DFT results

When Hf$_2$Ta$_2$CN [Cmmm] is calculated with r2SCAN, the density of states within about 0.2 eV of the Fermi energy is 0.402 states/eV per atom, the Drude plasma energy ħω_p averaged over directions is 4.400 eV and the orientation-averaged ρλ product is 13.77 10⁻¹⁶ Ω m².

When TaAuCuZn [F-43m] is calculated with PET-OMat-S (machine-learned potential), the lowest Γ-point phonon frequency excluding acoustic modes (imaginary reported as negative) is 118.8 cm-1.

We ran vdW-DF2 on BeZnB [F$\bar{4}$3m] and found that its incompressibility is 117 GPa.

We ran PBEsol on Nb2TiSiC4 [P3m1] (+1.6% uniaxial strain along [11-20]) (remark: without LO-TO splitting) and found that its highest-frequency Γ mode without LO–TO splitting is 699 cm-1.